Computed values

reaction CoCp(CO)* → Co(CO)* + (Cp)* on Co/Si-terminated CoSi(100) / rev-vdW-DF2 / Co–C distance in the transition state, breaking bond: 2.88 Å / rigid-slab imaginary frequency at the first-order saddle point, given as a positive number: 48 1/cm / net adsorbate charge at the transition state from Bader analysis: -0.92 e / E_ZPE(TS) − E_ZPE(IS): -0.07 eV
reaction Co(CH3C(CH2)CH3)Cl* → CoCl* + CH3C(CH2)CH3* on Al/Co-terminated CoAl(110) / rev-vdW-DF2 (remark: the saddle has no imaginary mode on a rigid slab; the program warned about an electronic state) / Co–C distance in the transition state, breaking bond: 2.86 Å / net adsorbate charge at the transition state from Bader analysis: -1.24 e / E_ZPE(TS) − E_ZPE(IS): -0.04 eV